Formula  Symmetry  Method  Formation enthalpy [eV/atom]
trigonal CdNaRbSe2  P3m1  DFT (r2SCAN)  -1.12